Computed values

Calculations on N on O's site in monoclinic HfO2 [P21/c] (on the O site with 3 Hf neighbours at a mean 2.08 Å, net spin 0 μB at charge +1 and 1 μB at charge 0) with HSE06 (remark: one charge is never the lowest (negative U)) yield a ΔQ (+1/0) of 6.11 amu^½ Å and a largest atomic displacement between the +1 and 0 charge states of 0.85 Å.
Calculations on interstitial Ta in 4H-SiC [P63mc] (net spin 1 μB at charge +4 and 0 μB at charge +3) with HISS (remark: the same atoms are lower as another defect; an unsure charge correction) yield a ΔQ (+4/+3) of 2.59 amu^½ Å and a largest atomic displacement between the +4 and +3 charge states of 0.17 Å.